Calculations on ZnBeSeTe (No. 160) with DSH yield a calculated direct gap E_g,dir of 2.776 eV.
Calculations on Pb4SSe2Te (No. 123) (ε_biax = +0.5% in the (001) plane) with HLE17 yield a calculated direct gap E_g,dir of 0.885 eV.
With HSE06, we obtain for HfAg3NaS4 (No. 215) ([001], [110] shear strain component = +2.25%) a calculated direct gap E_g,dir of 2.935 eV.
Calculations on YHOSe (P21/m) (-1.5% biaxial strain in the (001) plane) with DD-r²SCANH yield a calculated direct gap E_g,dir of 4.384 eV.